With DFT (r2SCAN), we obtain for praseodymium cobalt silicide (PrCo₉Si₄) in I4/mcm a total magnetic moment without the 4f contribution of 10.15 μB per formula unit, a magnetisation excluding the 4f contribution of 0.69 T and a percentage spin polarisation at E_F without 4f moments of 43.
With DFT (r2SCAN), we obtain for SrCuGe in P-6m2 a partial DOS of Sr 4d states at E_F per eV and Sr atom of 0.44, a partial DOS of Cu 3d states at E_F per eV and Cu atom of 0.20, a partial DOS of Ge 4s states at E_F per eV and Ge atom of 0.021 and a partial DOS of Ge 4p states at E_F per eV and Ge atom of 0.99.